DFT results

[GGA-PBE] TiMoSi4 [F222], (110) surface, 8.2 Å film: mean distance to the nearest neighbour = 2.490 Å, distance between the film's outermost nuclei = 7.334 Å, shortest distance between two atoms = 2.426 Å